DFT results

Task: estimate the DD-PBE0 on HSE06 geometries result for Ga-site Ag in GaAs (charge -1, spin 1/2, about C1 symmetry, nucleus: As with 4 Ga at 2.46 to 2.47 Å, 3.96 Å from the atom with the most spin) (remark: sensitive to the k-mesh; the isotropic part lacks core polarization).
Answer: isotropic part of the ⁷⁵As hyperfine interaction 19.8 MHz and ⁷⁵As anisotropic HFCC (A∥ − A_iso)/2 16.5 MHz